Simulation summary

According to PBE0-D3(BJ)//ωB97X-D3(BJ), the gas-phase dissociative electron attachment e⁻ + ZnEt(SH) → ZnEt + SH⁻ (remark: not checked against measurements) has a thermochemical threshold at 0 K of 1.40 eV.
According to CCSD(T)//ωB97X-D3(BJ), the gas-phase dissociative ionization e⁻ + GaH3(py) → GaH3⁺ (as loosely held pieces) + pyridine + 2 e⁻ (py: pyridine) (remark: not checked against measurements) has a thermochemical threshold at 0 K of 11.28 eV.